First-principles data

Crystal; System; Theory; Theoretical band gap [eV]
In2HfO5; (001) slab, thickness ≈ 11 Å, indices referred to the ordered cell; N12-SX; 3.71